First-principles data

When V3Re3FeSi (R3m, no. 160) is calculated with r2SCAN, the average volume per atom is 13 Å³ per atom.
When Li2MgI4 (I-42m, no. 121) is calculated with HSE06, the computed bandgap energy is 5.0 eV.
When RbPbCl3 (P4/mbm, no. 127) (temperature: 800) is calculated with PET-MAD, by classical dynamics at 300 K, the coefficient of linear thermal expansion (CLTE) at room temperature from MD simulations using a universal machine-learning potential is 52.1 ppm/°C.
When Ca2FeSbO6 (P21/c, no. 14) is calculated with r²SCAN+U, the current spin polarization along the optimal direction is 0.0 %, the max. AM spin splitting is 0.00 eV, the avg. altermagnetic splitting ΔE_avg is 0.000 eV and the energy by which the lowest altermagnetic ordering is favored over its best non-AM competitor is -0.4 meV per magnetic atom.